According to r2SCAN+rVV10, W adatom (single) on W(110), top layer W_3Al in composition (remark: the added element's arrangement is assumed) has a distance to the nearest W atom (at its lowest site) of 2.46 Å, a height above the clean surface's outermost atom (at its lowest site) of 1.61 Å, a Bader charge (at its lowest site) of -0.37 e and a magnitude of its Hirshfeld spin moment (at its lowest site) of 0.00 μB.